r²SCAN predicts that PbLaO2Br in I4mm has a ΔHf of -2.6 eV per atom.
PBEsol gives RhFeMnGe in F-43m a ΔHf of -0.3 eV per atom.
PET-OMat-S (machine-learned potential) gives Zn3MgS3Te in R3m a ΔHf of -0.8 eV per atom.
TPSS gives Rh3Li2NaTe6 in R-3 (remark: doubtful: it includes the strain energy of another functional's geometry) a ΔHf of -0.6 eV per atom.
rev-vdW-DF2 gives Sc4SnTe7 in P-3m1 a ΔHf of -1.0 eV per atom.
PBEsol predicts that NbTl2Br4I2 in I4/mmm has a ΔHf of -0.9 eV per atom.
PET-OMat-S (machine-learned potential) gives Co5Ir2Ru3 in P3m1 a ΔHf of 0.1 eV per atom.
rev-vdW-DF2 predicts that Hf3SSeTe4 in P3m1 has a ΔHf of -1.0 eV per atom.